[DFT-PBEsol] 4H-SiC, vanadium replacing Si, 4H polytype, quasi-cubic (k) Si site, charge -1, 2 unpaired electrons (remark: from a small supercell, whose images affect the defect strongly; sensitive to a small gap between the defect's levels): on-site force constant of V (softest direction) = 12.8 eV/Å², on-site force constant of V (intermediate direction) = 18.9 eV/Å², on-site force constant of V (stiffest direction) = 18.9 eV/Å²